Calculated properties

formula	symmetry	method	remark	result	lab value
Sr<sub>3</sub>Al<sub>3</sub>Ge<sub>2</sub>SbO<sub>14</sub>	P321	DFT (r2SCAN)	-	total magnetic moment per atom 0.0 μ_B/atom	-
ZnInPSe	R3m	r2SCAN+rVV10	-	highest principal lattice thermal conductivity (LTC) at 300 K from an r2SCAN phonon BTE calculation 16.43 W/(m K)	-
Y<sub>3</sub>PtAg<sub>2</sub>	P-3m1	the bands' velocities (r2SCAN, with PBEsol's spin-orbit correction)	-	Drude plasma frequency from r2SCAN, SOC-corrected where applicable 3.86 eV	-
Na5YO4	Immm	hybrid DFT (HSE06)	-	average volume per atom 14 Å³/atom	-
CsTlTe5	Cmcm	r2SCAN+rVV10	-	E<sub>f</sub> -0.4 eV per atom	-
spinel ZnIn<sub>2</sub>O<sub>4</sub>	-	r2SCAN with the gap of HSE06, with independent particles	-	highest principal refractive index n<sub>max</sub> (633 nm) 2.01	-
BaCoO<sub>2</sub>	P3<sub>1</sub>21	DFT (r2SCAN)	-	largest atomic magnetic moment 2.22 μ_B; saturation magnetization 0.00 T; energy advantage of parallel spin alignment over the best alternative arrangement -125 meV per magnetic atom	-
Hf<sub>2</sub>Ti<sub>3</sub>N<sub>4</sub>	P-3m1	Ziman's formula (on r2SCAN's electron-phonon coupling, with PBEsol's spin-orbit correction)	-	temperature coefficient of the phonon-limited resistivity at 300 K (r2SCAN, with any spin-orbit correction) 0.427 % per K	-
Ca<sub>2</sub>ZnO<sub>3</sub>	P-3m1	DFT (r2SCAN)	-	total magnetic moment per atom 0.0 μ_B/atom	-
SmScSi	I4/mmm	DFT (r2SCAN)	-	crystal density 5.20 g/cm^3; formation energy with respect to competing phases -29 meV per atom; total DOS at the Fermi energy 0.52 per eV per atom	-
Pt<sub>3</sub>Al	P4/mbm	DFT (r2SCAN)	-	crystal density 17.23 g/cm^3; formation energy with respect to competing phases -36 meV per atom; cohesive energy per atom 5.89 eV per atom; total DOS at the Fermi energy 0.51 per eV per atom	Pt3Al (phase not stated): density 17.453 g/cm³ (X-ray)
Ca2Cu3Ga6	P-62m	r2SCAN, for the best-conducting or the mean polarisation	above a zero of ε1 at 0.59 eV that is too damped to count	lowest plasmon resonance energy (max-conductivity or avg. polarization) 13.48 eV	-
kesterite-type ZnAg₂GeS₄	-	hybrid DFT (HSE06)	-	electronic contribution to the dielectric constant 5.77; lowest optical phonon frequency at Γ 37 cm-1; wavenumber of the highest vibrational mode at the Brillouin zone center with TO–LO splitting 406 cm-1	-
Sc<sub>3</sub>Ni<sub>2</sub>Zn<sub>9</sub>	Immm	DFT (r2SCAN)	-	average volume per atom 15 Å³/atom	-
Na<sub>2</sub>Cu<sub>5</sub>Si<sub>4</sub>O<sub>14</sub>	P-1	Boltzmann equation in r2SCAN+U	without scattering by spins	lattice thermal conductivity anisotropy κ<sub>max</sub>/κ<sub>min</sub> at 300 K (r2SCAN+U) 3.9; smallest principal value of the r2SCAN+U lattice thermal conductivity tensor at 300 K 1.87 W/(m K); Tr(κ<sub>ph</sub>)/3 at 300 K from the phonon Boltzmann equation at the r2SCAN+U level 5.30 W/(m K)	-
MnFe<sub>2</sub>Ga<sub>3</sub>	Cmmm	r2SCAN+DMFT at 600 K with a fixed double counting, paramagnetic, from the conductivity under 0.5 eV	-	DMFT plasma frequency from the optical conductivity below 0.5 eV 3.69 eV	-